Computed values

homogeneous gas reaction in which HfHCl₃ and AlH₃ swap ligands to yield HfH₂Cl₂ and AlH₂Cl
functional: ωB97X-D3(BJ)
Hf-Cl distance (reacting bond in the first reactant): 2.32 Å
Hf-Cl Mayer bond order (reacting bond in the first reactant): 1.16
Hirshfeld charge on the Hf in the first reactant: 0.66 e
Al-H distance (reacting bond in the second reactant): 1.59 Å
Al-H Mayer bond order (reacting bond in the second reactant): 0.95
Hirshfeld charge on the Al in the second reactant: 0.49 e

first intermediate in the aqueous cleavage of the Si-N bond of Si(NH2)2-NH in the ring Si(NH2)2NH(SiH2NH)3 (a cluster model of silicon nitride) by HF2⁻, 3 further explicit waters, etchant at 1 mol/L, associative path; at this point: adduct
functional: ωB97M-V/SMD//B3LYP-D4
Si-N Wiberg bond order (bond to the leaving group): 0.71
intrinsic atomic orbital charge on the central Si: 1.74 e
intrinsic atomic orbital charge on the leaving N: -1.18 e
Si-F Wiberg bond order (new bond): 0.43

gaseous BCl3(OMe2), name: trichloro(dimethyl ether)boron
functional: G0W0@ωB97X-D3(BJ)//ωB97X-D3(BJ)
binding energy of occupied level 13 (counted from the highest, with levels of like energy grouped): 19.3 eV

cubic diamond (carbon), substitutional cobalt dopant (Co_C), charge 0, spin 1/2, about C2v symmetry, nucleus: C with 4 C at 1.52 to 1.55 Å, 3.91 Å from the atom with the most spin, mean of 2 alike
functional: r2SCAN on HSE06 geometries
net spin on the atom (in its Voronoi cell): 0.025 electrons

a single Al adatom on bare TiC(100)
functional: r2SCAN+rVV10
remark: this method missed its lab check on metal adatoms
adsorption energy from the free atom (negative if bound): -2.902 eV

Ga interface diffusion at the Ru(0001) ∥ TiN(111) CSL interface (Ti termination), near-coincidence 16:13 cell, rotated through 13.9°, TiN layer under 0.3% and 0.3% in-plane strain
functional: PBEsol
remark: the same calculation in r2SCAN missed its lab check; an idealized interface
energy of the substitutional Ga above the most stable state of Ga there: 0.00 eV
energy of the pair of substitutional Ga and a vacancy on Ru sites above the most stable state of Ga there: 1.56 eV

bare anatase TiO2(101), C atom (bonded to 2 C and N) of intact adsorbed aniline, coverage 0.86 per nm²
functional: PBEsol ΔSCF on r2SCAN+rVV10 geometries
core-level C 1s binding energy (from the vacuum level of the adsorbate-free surface, calibrated to one measured line): 291.29 eV

intermediate of the gas-phase reaction Hf(N(CH3)2)4 + Si(NH2)4 → Hf(N(CH3)2)3(NH2) + Si(NH2)3(N(CH3)2), singlet, with both the old and the new bonds; second reactant: a molecular model of an amino group; surface modeled: silicon nitride
functional: ωB97X-D3(BJ)
Hf-N distance (bond that the reaction breaks): 2.33 Å
Hf-N Mayer bond order (bond that the reaction breaks): 0.46
Si-N distance (bond that the reaction breaks): 1.80 Å
Si-N Mayer bond order (bond that the reaction breaks): 0.99
Hf-N distance (bond that the reaction forms): 2.41 Å
Hf-N Mayer bond order (bond that the reaction forms): 0.39

gas-phase ligand exchange Cu(acac)2 + SiH₂I₂ → Cu(acac)I + SiH₂IOC(CH₃)(CHC(CH₃)(O)), acac: acetylacetonate
functional: transition-state theory with Eckart tunneling on PBE0-D3(BJ)//ωB97X-D3(BJ)
remark: not checked against measurements; part of the path wasn't followed, so the barrier may be higher
log10 of the rate constant in cm³ molecule⁻¹ s⁻¹ (100 °C, high-pressure limit): -20.5
log10 of the rate constant in cm³ molecule⁻¹ s⁻¹ (200 °C, high-pressure limit): -19.6
log10 of the rate constant in cm³ molecule⁻¹ s⁻¹ (300 °C, high-pressure limit): -18.9
log10 of the rate constant in cm³ molecule⁻¹ s⁻¹ (400 °C, high-pressure limit): -18.5

(111)-oriented TiN with one NH on every N site of the next growth layer, S atom (in CH3O3S, which has no bond to the surface; bonded to 3 O and C) of reacted MeSO3H (split into CH3O3S (with no bond to the surface) and H (on N)), adsorbed at a surface density of 1.08 × 10¹⁴ per cm²
functional: r2SCAN on r2SCAN+rVV10 geometries
remark: an idealized termination; other products may be lower
Bader charge of S (ground state): 3.24 e

the reaction (Cp)* → cyclo[CCHCHCHCH]* + H* on Rh(100)
functional: optB88-vdW//rev-vdW-DF2
remark: not checked against measurements
reaction energy (each species adsorbed separately): 0.85 eV

transition state of the gas-phase abstraction Mo((CH3)3CN)2Cl2 + CH3 → Mo((CH3)3CN)2Cl + CH3Cl, doublet-state reaction
functional: ωB97X-D3(BJ)
magnitude of the imaginary frequency: 825 cm-1
Mo-C distance (additional bond between the two reactants): 3.54 Å
Mo-C Mayer bond order (additional bond between the two reactants): 0.16
total Hirshfeld charge on the first reactant's atoms: -0.07 e
net spin population on the first reactant's atoms: 0.54

Si_2O≡Si dangling bond near the Si(001)/HfO₂ interface, 0.4 Å into the Si from interface 1, the upper (001) face of Si against HfO2, total charge +1, reaction: Si-H → bare Si + H in a nearby bond
functional: r2SCAN
remark: one path at one site in one model; the same calculation in HSE06 missed its lab check
reverse barrier: 0.85 eV

gas-phase dissociation Cu(nacnac)(NCMe) → Cu(nacnac) + MeCN, NCMe: acetonitrile, nacnac: N,N'-dimethyl-2,4-pentanediiminato
functional: ωB97M-V//ωB97X-D3(BJ)
remark: not checked against measurements
bond dissociation energy at 0 K: 0.83 eV

surface reaction SiH₃CH₃(ad) → SiH₂CH₃(ad) + H(ad) on the Si termination of C54-TiSi₂(111) in the presence of 8.8 preadsorbed Br atoms per nm², slab cell with a surface area of 1.36 nm²
functional: harmonic transition-state theory on rev-vdW-DF2
remark: this method missed its lab check on clean surfaces' barriers; the layer has a lower arrangement that the search missed; the surface itself rearranges; the search may have missed a lower arrangement of the layer; may include a further rebuilding of the surface; the layer is metastable
log10 of the reaction probability per collision from the gas (300 °C, if the layer doesn't block it): -9.8

β-Si₃N₄(0001) termination carrying 6.0 NH₂ + 6.0 NH per nm², C atom (in C4H12N2Si; bonded to 3 H and N; one of 3 alike) of the adsorbed product of the step N-SiH(NMe2)2* + H → N-SiH(NMe2)(NMeCH2)* + H2 (earlier: SiH(NMe2)3 binds at N-H and loses NMe2 as HNMe2), adsorbed at a surface density of 0.67 × 10¹⁴ per cm²
functional: PBEsol ΔSCF on r2SCAN+rVV10 geometries
remark: not checked against measurements; the product may have lower forms
core-level C 1s binding-energy shift (relative to C bonded to 3 H and N in gaseous SiH(NMe2)3): -1.02 eV

ordered Hf₀.₅Zr₀.₅O₂ in Pc, nitrogen–lanthanum complex (N_O–La_Hf), polar orthorhombic phase, Hf and Zr in alternate (001) planes, charge +2, at a 4-fold site of O, C1 symmetry, local vibrational mode: the highest of 2
functional: HSE06 at r2SCAN's lattice
remark: its lab check passed, but had no case like this
harmonic wavenumber: 1021 cm-1

Mo-site-doped 2H-MoTe₂ (P63/mmc) with an atomic ratio Ta/(Mo + Ta) of 4.17% (5.4×10²⁰ cm⁻³), periodically doped bulk layered solid, neutral dopants, cell held at the pristine r2SCAN+rVV10 size and shape, no spin-orbit interaction
functional: HSE06 on r2SCAN+rVV10 geometries
remark: this method missed its lab check
optical effective mass (undoped host with as many holes in rigid bands): 1.12 m_e
unscreened plasma energy (undoped host with as many holes in rigid bands): 0.814 eV

a-InZnO (In:Zn = 1:1), Zn atom (bonded to 4 O; 3.90 Å from the defect) at interstitial H (charge -1; as H on metal; nearest metals Zn at 1.6 Å, Zn at 1.7 Å, In at 3.3 Å, Zn at 3.5 Å and In at 3.6 Å)
functional: r2SCAN
remark: not checked against measurements; a learned potential made the glass; usually not the lowest form at this charge; without the cell's charged background, about 0.2 eV higher per unit of positive charge; with the core hole its sign may differ
initial-state Zn 1s binding-energy shift (relative to its element's mean in the defect-free film): 0.22 eV
initial-state Zn 1s binding-energy shift (relative to the same atom without the defect): 0.03 eV

baddeleyite-type hafnium oxide, erbium dopant on a hafnium site (Er_Hf), direction-averaged, q = -1, n_def = 1e20 cm⁻³, carrier-phonon scattering not included
functional: r2SCAN + T-matrix and Boltzmann transport
remark: this method missed its lab check on dopants that give free carriers; the defect's scattering is probably a little low; the host's anharmonic force constants fit less well than usual
reduction of the lattice thermal conductivity at 300 K: 3.1 %
added thermal resistivity at 300 K: 2.5 m K/kW

amorphous InGaZnO_x (In/Ga/Zn molar ratio 5/1/3), Zn atom (neighbours O at 1.90, 2.03, 2.06 and 2.20 Å; H at 1.73 Å; nearest metal Zn at 2.93 Å; 1.73 Å from the defect) at interstitial H (charge -1; as H on metal; nearest metals Zn at 1.7 Å, Zn at 1.9 Å, In at 2.3 Å, Ga at 2.4 Å and Zn at 3.1 Å)
functional: r2SCAN
remark: such values missed their lab check; a learned potential made the glass; usually not the lowest form at this charge
quadrupole coupling C_Q of ⁶⁷Zn: 14.0 MHz
field-gradient asymmetry η: 0.67

Sr,W-codoped polar orthorhombic Hf₀.₅Zr₀.₅O₂ (Pca2₁) with 3.12% Sr and 3.12% W on the cation sites, cell and ions relaxed to zero stress, single Hf₁₅Zr₁₅SrWO₆₄ SQS cell, single-domain state, 1 along the long axis, 3 along P measured from the fluorite phase
functional: PBEsol
remark: not checked against measurements
piezoelectric constant d33: -2.4 pm/V
piezoelectric constant d31: -4.6 pm/V
piezoelectric constant d32: -2.0 pm/V
piezoelectric constant d15: -3.6 pm/V
piezoelectric constant d24: 9.0 pm/V
piezoelectric constant d33,f of a clamped film (along c): -4.45 pm/V

product complex of the gas-phase ligand exchange Ru(acac)2(CO)2 + SiH2I2 → Ru(acac)I(CO)2 + SiH2IOC(CH3)(CHC(CH3)(O)), singlet; acac: acetylacetonate
functional: PW6B95-D3(BJ)//ωB97X-D3(BJ)
remark: not checked against measurements
enthalpy at 298 K relative to the separated reactants: -99.4 kJ/mol

homogeneous gas reaction in which ZrCl₄ and In(CH₃)₃ swap ligands to yield Zr(CH₃)Cl₃ and In(CH₃)₂Cl
functional: PW6B95-D3(BJ)//ωB97X-D3(BJ)
remark: not checked against measurements
reaction enthalpy at 298 K: 22.1 kJ/mol

gaseous Zn(SiH3)2, name: bis(silyl)zinc
functional: binary-encounter-Bethe (BEB) theory on Hartree-Fock orbitals with an ωB97M-V threshold
remark: this method missed its lab check
peak total electron-impact ionization cross section: 12.1 Å²

dissociation of adsorbed TiF₂ into adsorbed TiF and F on the C-covered, Al-terminated Al₃Ti(110) surface (10.7 C nm⁻²), slab cell with a surface area of 1.4 nm²
functional: rev-vdW-DF2
remark: the layer has a lower arrangement that the search missed; the saddle has no imaginary mode on a rigid slab; the surface itself rearranges; counts from the reactant's rearranged layer; the top may be too high, as its layer is in a higher form than the reactant's; may include a further rebuilding of the surface; the saddle is mainly another motion than the bond's breaking
Ti-F distance in the transition state (breaking bond): 3.97 Å
net Bader charge on the adsorbate in the transition state: -0.27 e
zero-point correction to the forward barrier: -0.02 eV

hexagonal AlN (aluminum nitride) in P6₃mc, N-site H at an a-type TED, Burgers vector 1/3⟨11-20⟩, line along [0001], glide plane (1-100), core structure: 4 ring, one defect per 10.0 Å of line
functional: HSE06 on r2SCAN geometries
remark: the same calculation in r2SCAN missed its lab check in Si; the clean core has a lower form, which was corrected for; the core shifts or is rebuilt, so it depends on the defects' spacing
binding energy to the dislocation (positive if they attract, Fermi level at mid-gap, charge 0 at the core and +2 in the bulk): 3.36 eV
binding energy to the dislocation (positive if they attract, charge +2): 3.28 eV
binding energy to the dislocation (positive if they attract, charge 0): 4.07 eV
binding energy to the dislocation (positive if they attract, charge -1): 5.74 eV
binding energy to the dislocation (positive if they attract, charge -2): 7.30 eV

aqueous [TeO₂F₂(OH)₂]²⁻ + 2 H⁺ + 2 e⁻ → [TeO₂F₂]²⁻ + 2 H₂O
functional: ωB97M-V/C-PCM//B3LYP-D4 with no outer waters
remark: the same calculation in ωB97M-V/SMD missed its lab check
standard reduction potential vs SHE: 1.02 V

interstitial B at the Σ5 (310)[001] symmetric tilt grain boundary in fcc Cu, boundary area 0.20 nm² per boron atom, laterally clamped tension normal to the boundary at 0 K, bicrystal with 40 sites, least width 3.6 Å, boundary spacing 12 Å, clean bicrystal length as gauge length, tension counted positive
functional: RPBE
normal stress (at 0% strain): -1.8 GPa
normal stress (at 3% strain): 2.6 GPa
normal stress (at 6% strain): 6.3 GPa
normal stress (at 9% strain): 9.4 GPa
normal stress (at 12% strain): 11.4 GPa
normal stress (at 15% strain): 13.2 GPa

amorphous InGaZnO_x (In/Ga/Zn molar ratio 3/2/1), O atom (neighbours In at 2.09 Å (which has 4 O), In at 2.10 Å (5 O), In at 2.14 Å (6 O); 2.94 Å from the defect) at an O vacancy with one H 3.3 Å away (charge 0; as H on metal; the missing O was bonded to 1 Ga and 3 Zn; the metals nearest to the vacant site are Ga at 1.7 Å, In at 1.9 Å, Zn at 2.2 Å, Ga at 3.3 Å and In at 3.8 Å)
functional: LAK on r2SCAN geometries
remark: not checked against measurements; a learned potential made the glass; this form is never the stable one in HSE06
isotropic ¹⁷O hyperfine coupling: -68.2 MHz
principal ¹⁷O hyperfine value (smallest in size): -56.0 MHz
principal ¹⁷O hyperfine value (middle in size): -56.4 MHz
principal ¹⁷O hyperfine value (largest in size): -92.1 MHz

bare InAs(110), Cl atom (bonded to In of the surface) of the adsorbed product of the step TiCl4 → TiCl3* + Cl*, coverage 0.64 per nm²
functional: r2SCAN+rVV10
remark: the product may have lower forms
bond length Cl-In (to the surface): 2.38 Å
height above the adsorbate-free surface's top heavy atom: 1.6 Å

Si vacancy near the interface of pseudomorphic Ge on Si(001), 3.4 Å from interface 1 into the Si, bonded to 4 Si atoms
functional: HSE06
remark: one site in one model
net spin moment (charge state -2): 0.00 μB
shortest distance across the vacancy, Si-Si (charge state -2): 2.61 Å